| Formula | Symmetry | Case | measured | Method | Result |
|---|---|---|---|---|---|
| Zr2CB | P-3m1 | - | - | PET-OMat-S (machine-learned potential) | energy of formation -0.59 eV per atom |
| rock-salt BaTe | Fm-3m | under uniaxial strain of +1.5% in the [110] direction, other dimensions fixed | - | PBE+D3(BJ) | theoretical smallest direct gap 1.932 eV |
| rock-salt AgBr | Fm-3m | - | band gap 2.6 eV (NaCl structure, 298 K) | HSE06@PBE | theoretical band gap 1.94 eV |
| TaZr3C4 | Pm-3m | - | - | DFT (PBEsol) | density 8.541 g/cm³; mean distance to the nearest neighbour 2.303 Å; lattice constant a 4.606 Å; mean distance from Zr to its 6 nearest neighbours 2.303 Å; mean distance from Ta to its 6 nearest neighbours 2.303 Å |